First-principles data

* zinc-blende GaP (space group F-43m), Cu on Ga's site, charge -1, spin 1/2, about C1 symmetry, nucleus: P with 1 Cu at 2.29 Å and 3 Ga at 2.32 to 2.35 Å, 2.29 Å from the atom with the most spin: HSE06 hybrid DFT (remark: the isotropic part lacks core polarization) isotropic ³¹P hyperfine coupling constant 43.4 MHz, anisotropic part of the ³¹P hyperfine tensor, (A∥ − a_iso)/2 19.7 MHz
* CHOH adsorbed on O-precovered Ru(0001) with 5.9 O atoms per nm², cell cross-section 1.02 nm^2: r²SCAN+rVV10//rev-vdW-DF2 (remark: the same calculation in rev-vdW-DF2 missed its lab check on clean surfaces; an adsorbed state may be short-lived) adsorption energy difference from the bare surface (positive if weaker) 0.03 eV
* amorphous In-Ga-Zn oxide (In:Ga:Zn = 4:1:1), O atom (bonded to 3 In and 1 Zn; 3.49 Å from the defect) at an O vacancy holding one H (charge -1; as H on metal; the missing O was bonded to 3 In; nearest metals In at 2.0 Å, In at 2.1 Å, In at 2.3 Å, In at 3.1 Å and In at 3.3 Å): HSE06 on r²SCAN geometries (remark: such values missed their lab check; a learned potential made the glass; metals trap two of the electrons, and in HSE06 such forms are almost never as stable as charge +1; includes a lasting rearrangement of the glass; the sign means little, as η is near 1) C_Q(¹⁷O) -3.36 MHz
* the reaction MoO2Cl2(g) + 5 SiH2I2(g) → MoSi2(s) + SiCl2(g) + 2 SiO(g) + 5/2 H2(g) + 5 HI(g) + 5 I(g): r²SCAN+rVV10//rev-vdW-DF2 (remark: this method missed its lab check, putting depositions too far uphill) ΔE_rxn (electronic) 14.56 eV, ΔG_rxn (200 °C, each gas at 1 bar) 9.04 eV, ΔG_rxn (300 °C, each gas at 1 bar) 7.97 eV, ΔG_rxn (400 °C, each gas at 1 bar) 6.90 eV
* In-Ga-Zn oxide (amorphous, 3:1:1 metal atomic ratio), O atom (of a hydroxyl; neighbours Ga at 1.93 Å (which has 3 O), In at 2.27 Å (6 O), Zn at 2.28 Å (5 O); H at 1.004 Å; 1.0 Å from the defect) at interstitial H (charge -1; as a hydroxyl; nearest metals Zn at 2.5 Å, In at 2.6 Å, In at 2.6 Å, Ga at 2.6 Å and In at 2.9 Å): HSE06 on r²SCAN geometries (remark: such values missed their lab check; a learned potential made the glass; metals trap two of the electrons, and in HSE06 such forms are almost never as stable as charge +1; includes a lasting rearrangement of the glass) C_Q(¹⁷O) -4.21 MHz, η (EFG) 0.49
* B4 zinc monoxide, K replacing Zn, N_defect = 1e20 cm^-3, charge state -1, free-carrier scattering omitted: PBEsol (partly with r²SCAN force constants) + T-matrix and Boltzmann transport (remark: the same calculation in r2SCAN missed its lab check on dopants that give free carriers; the defect's scattering is probably a little low; the longest shear waves are probably too slow) mean inverse phonon lifetime at 0.5 THz from defect-induced force-constant changes alone 0.12 ns⁻¹, mean inverse phonon lifetime at 1 THz from defect-induced force-constant changes alone 1.8 ns⁻¹
* wurtzite GaN (space group P6_3mc, #186), nearest-neighbor F_{N}–As_{N} pair, charge +1, spin 1/2, about C1 symmetry, nucleus: N with 4 Ga at 1.92 to 1.96 Å, 3.37 Å from the atom with the most spin, mean of 2 alike: HSE06 hybrid DFT (remark: this charge is never the stable one) ¹⁴N Fermi contact hyperfine constant 19.7 MHz, nitrogen-14 anisotropic hyperfine parameter (A∥ − a)/2 3.07 MHz, Voronoi spin population of the atom 0.065 electrons, integrated s spin density inside the atomic PAW sphere 0.007 electrons, p-orbital spin population in the atom's PAW sphere 0.040 electrons
* complex formation step Cu(C2H4NO2)2(H2O) + C2H4NO2⁻ ⇄ Cu(C2H4NO2)3⁻ + H2O in aqueous medium, ligand, in any protonation state: glycinate: LC-ωPBE-D3(BJ)/SMD//B3LYP-D4 with no outer waters (remark: the same calculation in ωB97M-V/SMD missed its lab check; the method's mean absolute error on like measurements is 10.4 log units) decadic logarithm of the complexation constant at 25 °C 2.7
* gas-phase ligand exchange between Hf(N(CH3)2)4 and BCl3 giving Hf(N(CH3)2)3Cl and BCl2N(CH3)2: ωB97M-V//ωB97X-D3(BJ) (remark: not checked against measurements) TS enthalpy at 298 K relative to separated reactants (singlet pathway, step 2 of 2) -162.9 kJ/mol
* the aqueous cleavage of the Si-N bond of SiF3-NHSi(OH)3 (a cluster model of silicon nitride) by F⁻, 3 further explicit waters, etchant at 1 mol/L, associative path: ωB97M-V/C-PCM//B3LYP-D4 (remark: this method missed its lab check) ΔGRC relative to isolated reactants (T = 25 °C) 5.7 kJ/mol, activation free energy from the separated reactants to the first transition state (Si–F bond formation) at 25 °C 14.2 kJ/mol, G_rel of the 1st intermediate (adduct, T = 25 °C, referenced to separated reactants) -42.4 kJ/mol, Gibbs energy of the Si–O bond-forming transition state (TS2) at 25 °C measured from the reactants at infinite separation -9.0 kJ/mol, second-intermediate free energy referenced to the free reactants (adduct, 25 °C) -12.6 kJ/mol, G_rel of the 3rd TS (2 H transfers, T = 25 °C, separated reactants as reference) 7.0 kJ/mol
* aqueous-phase [Zr(C4H3O6)(OH)2(H2O)2]−, distorted pentagonal bipyramidal, singlet, ligand bound by 1 alcohol O, 1 alcohol OH and 1 carboxyl O, protonated at coordinated alcohol O; ligand, in any protonation state: L-tartrate: ωB97M-V/SMD//B3LYP-D4 with no outer waters ε_HOMO -9.410 eV, LUMO energy level (E_LUMO, potentially a diffuse state) 0.709 eV, continuum solvation free energy ΔG_solv -367.5 kJ/mol, μ about the COM 15.92 D
* Ta (space group Im-3m, #229), Ta-site Ni at an edge dislocation with b ∥ ⟨100⟩, ⟨100⟩(011) slip system, dislocation line along ⟨011⟩, one defect every 9.3 Å along the dislocation: DFT (PBEsol) nearest-neighbor distance of Ni at the dislocation core 2.51 Å, q_Löwdin(Ni) at the dislocation core 0.51 e, distance from the dislocation core center to the most stable site 1.4 Å, excess Voronoi volume of its most stable site in the clean dislocation core -9.6 %
* layered hexagonal (held flat) AlN with Mg on 25% of the cation sites and Hf on 25% of the cation sites, with the dopants filling whole columns along c, stress-free, Al24Mg12Hf12N48 cell: HSE06 on r²SCAN+rVV10 geometries (remark: not checked against measurements) valence band top measured from that of the wurtzite phase, using anion alignment 0.77 eV, conduction band minimum relative to that of the wurtzite phase, anion-aligned -0.18 eV
* Co-doped Σ5 (001) twist grain boundary in fcc Ir, one solute per 0.74 nm² of GB, occupying the Ir site that is most compressed: r2SCAN meta-GGA (remark: this method missed its lab check) dopant or impurity segregation energy, bulk Ir substitutional site as zero (negative if trapped) -0.15 eV
* Si at the coincidence interface of Ru(0001) with two sheets of graphene, one solute atom per 0.82 nm², matched at 13:16 surface cells, rotated by 13.9°, graphene strained by -1% and -1%: RPBE+D4 (remark: the same calculation in r2SCAN missed its lab check; an idealized interface, with no sites tried inside the graphene; its dispersion energy is unsure; its electronic state is unsure) Rice-Wang change in work of separation per solute atom, solute on the Ru fracture surface (negative if embrittling) -0.01 eV
* 0.781 at.% Zn-substituted Si (Fd-3m, impurity density 3.9×10²⁰ cm⁻³), periodic dopants in the neutral charge state, lattice vectors of the r2SCAN-relaxed undoped host, spin-orbit effects omitted: TASK on r²SCAN geometries (remark: not checked against measurements; its carriers are neither clearly free nor bound; the valence band edge is ill-defined) calculated center of gravity of the majority-spin in-gap impurity band relative to the valence-band maximum 0.09 eV, calculated lower edge of the majority-spin in-gap impurity band relative to the VBM -0.01 eV, calculated highest energy of the dopant-induced gap band in the majority spin channel with respect to the VBM 0.24 eV, degree of filling of the spin-majority impurity band in the forbidden gap 41 %, Zn character of the majority-spin in-gap impurity band 11 %, percentage of the dopant-induced majority-spin band in the gap residing on the atoms next to zinc 21 %
* the reaction Al(CH3CH(CH2)CH3)3Cl* + TiCpCl2* → Al(CH3CH(CH2)CH3)2Cl* + Ti(CH3CH(CH2)CH3)CpCl2* on Al-terminated Al3Ti(110): harmonic transition-state theory on RPBE//rev-vdW-DF2 (remark: an adsorbate's ring lies on the surface, and has nearly left its metal; further bonds break past the saddle) log10 of the backward rate constant in site⁻¹ s⁻¹ at 300 °C and unit coverages 2.6
* aqueous conversion of [Fe(C4H2O4)(H2O)4]⁺ (octahedral, sextet, ligand bound by 2 carboxyl O) to [Fe(C4H3O4)(OH)(H2O)4]⁺ (octahedral, sextet, ligand bound by 1 carboxyl O, protonated at carboxyl O), balanced by liquid water; ligand, in any protonation state: maleate: LC-ωPBE-D3(BJ)/SMD//B3LYP-D4 with no outer waters (remark: not checked against measurements) Gibbs energy change under standard-state conditions at 25 °C 7.1 kJ/mol
* surface obtained by adding 13.7 O atoms per nm² to bare Cu(111), recoil ejection of O from the surface, momentum imparted along the outward normal to the topmost atom, O, held to the surface by 3 O-Cu bonds, 0.66 nm² surface cell at 0 K: r²SCAN molecular dynamics (remark: not checked against measurements) estimated outward translational energy of the desorbed O atom after a recoil of 9.509 eV 2.77 eV
* zinc-blende GaAs (space group F-43m, #216), nearest-neighbor Va_{Ga}–Be_{Ga} pair, total magnetization (μB): 2 for q = -2, 1 for q = -3: DD-r²SCAN (remark: the pair isn't bound at some charges; such values missed their lab check) vertical emission energy for recombination of a conduction band electron with the defect in charge state -2 0.45 eV, vertical optical transition energy for hole ionization at q = -2 0.90 eV
* β-Si3N4 (space group P6_3/m, #176), Cd_{Si}, charge 0, spin 1, about Cs symmetry, nucleus: Cd with 4 N at 2.03 to 2.13 Å, part of the defect, 2.1 Å from the atom with the most spin: HSE06 hybrid DFT (remark: the isotropic part lacks core polarization) isotropic hyperfine parameter a(¹¹¹Cd) 129 MHz, axial hyperfine parameter b of ¹¹¹Cd (defined by A∥ = a + 2b) -7.08 MHz
* alpha-quartz SiO2 (space group P3221), Ge on Si's site next to interstitial Na, net spin 0 μB at charge +1 and 1 μB at charge 0, in a metastable form at charge +1: HSE06 hybrid DFT (remark: one charge is never the lowest (negative U); from an extrapolated curve; such values missed their lab check) relaxation energy in charge state 0, from the equilibrium geometry of charge state +1 2.46 eV
* In-Ga-Zn oxide (amorphous, 2:1:2 metal atomic ratio), O atom (bonded to 2 In and 2 Zn; to 2 In and 1 Zn without the defect; 3.86 Å from the defect) at interstitial H (charge +1; as a hydroxyl; nearest metals In at 2.6 Å, In at 2.7 Å, Ga at 2.7 Å, In at 2.8 Å and In at 3.0 Å): HSE06 on r²SCAN geometries (remark: such values missed their lab check; a learned potential made the glass) C_Q(¹⁷O) 3.94 MHz
* the reaction ZrF4* + H* → ZrF3* + HF* on Al-terminated D023-ZrAl3(110): rev-vdW-DF2 Zr-F separation at the saddle point for the dissociating bond 3.74 Å, TS F···H distance (bond formation) 1.12 Å, magnitude of the imaginary vibrational wavenumber at the saddle point, slab kept rigid 701 cm-1, net QTAIM charge on the adsorbate in the transition state -1.19 e, ZPE(TS) − ZPE(reactant state) -0.06 eV
* clean alpha-Al2O3 (1-102), etch step (*Cl)2(*O)2AlCl → the surface without it + AlCl3(g) (AlCl3 leaving; once the site has reacted with 3 HCl), supercell cross-section 1.22 nm²: r²SCAN+rVV10 (remark: not checked against measurements; a lower path may exist; the products lie above the transition state; the saddle covers only part of the step) reaction barrier 0.25 eV
* antiferrodistortive SrTiO3, Os_{Ti}, charge 0, spin 1, about C1 symmetry, nucleus: Ti with 6 O at 1.89 to 2.02 Å, 3.94 Å from the atom with the most spin: DD-PBE0 on HSE06 geometries (remark: hardly checked against measurements for such a metal; some of the distortion may be the host's own) isotropic HFCC of titanium-47 1.08 MHz, dipolar hyperfine constant T for ⁴⁷Ti (A∥ = a_iso + 2T) -0.09 MHz
* unsupported (101) nanosheet comprising 6 cationic layers of t-ZrO2 (P42/nmc), indexed on a 3.6 × 3.6 × 5.2 Å cell, with 2 H2O taken up on each face, doped with 2 La for Zr and 1 O vacancy per 45 Å² cell, dopants in the outermost cation layer: r²SCAN on r²SCAN+rVV10 geometries (remark: the same calculation in r2SCAN+rVV10 missed its lab check; includes a lasting rearrangement of the host) segregation energy, E(La at site) − E(La at slab centre) -0.663 eV per La
* amorphous In-Zn oxide (In:Zn = 1:3), In atom (bonded to 5 O; 2.98 Å from the defect) at an O vacancy holding two H (charge +2; as one H on metal and a hydroxyl; the missing O was bonded to 1 In and 3 Zn; nearest metals In at 1.9 Å, Zn at 2.2 Å, Zn at 2.2 Å, Zn at 2.3 Å and In at 3.3 Å): r2SCAN meta-GGA (remark: such values missed their lab check, which had only other elements; a learned potential made the glass; the sign means little, as η is near 1) C_Q (e²qQ/h) of ¹¹⁵In 84 MHz, η (EFG) 0.90
* a-Ga-Zn-O (cation ratio Ga:Zn = 1:1), H atom (neighbours Ga at 1.64 Å (which has 3 O), Ga at 1.80 Å (3 O); nearest O at 2.62 and 2.70 Å) at an O vacancy holding one H (charge 0; as H on metal; the missing O was bonded to 2 Ga and 1 Zn; nearest metals Ga at 1.7 Å, Ga at 1.9 Å, Zn at 2.3 Å, Zn at 3.0 Å and Zn at 3.3 Å): r2SCAN meta-GGA (remark: a learned potential made the glass; it may ionize in a larger cell; this form is never the stable one in HSE06) local s spin magnetization inside the PAW sphere 0.015 electrons
* amorphous In-Ga oxide (In:Ga = 1:1), O atom (bonded to 2 In and 1 Ga; 3.25 Å from the defect) at interstitial H (charge +1; as a hydroxyl; nearest metals Ga at 2.5 Å, In at 2.6 Å, In at 2.9 Å, Ga at 3.1 Å and Ga at 3.2 Å): LAK on r²SCAN geometries (remark: such values missed their lab check; a learned potential made the glass) C_Q(¹⁷O) 3.07 MHz
* AbA/BaB/AcA/BaB/AbA-stacked 5-layer MoS2, site order: bottom to top, uppercase = anion: rev-vdW-DF2 (remark: not checked against measurements; this method probably binds layers somewhat too strongly) binding energy per pair of adjacent layers 22.72 meV/Å^2
* Ti-doped polar orthorhombic ZrO2 (Pca2₁) with Ti on 12.5% of cation sites, film orientation (111), biaxial strain +2%, one Zr28Ti4O64 SQS, switching path: uniform, via tetragonal: HSE06 on r²SCAN+rVV10 geometries (remark: not checked against measurements; the polar phase is strongly distorted) ferroelectric switching barrier 34.6 meV per formula unit